First-principles data

r2SCAN+SOC gives MoW2N3 in I4/mmm, No. 139 a DOS near E_F (about ±0.2 eV) of 0.306 states/eV per atom.